Calculated properties

| compound | space group | system | method | result |
|---|---|---|---|---|
| TlCu7In8S16 | P1 | no spin | r2SCANh | volume 22.0 Å³/atom |
| KAg7(P2O7)4 | C2 | - | r2SCAN | bulk modulus 67 GPa |